compound & space group & system & method & remark & result \\
\hline
Fe6 Ge1 Si2 Sn3 & P$\bar{6}$m2, No. 187 & - & DFT (PBE) & doubtful: it includes the strain energy of another functional's geometry & mixing energy relative to Fe$_2$SnGe and Fe$_2$SnSi in the P$\bar{6}$m2 structure -14.22 meV per atom \\
In1 N6 Sc5(100) surface & C2/m, No. 12 & slab thickness = 4.8 Å & RPBE & doubtful: it includes the strain energy of another functional's geometry & γ$_{surf}$ 2.8 J m⁻² \\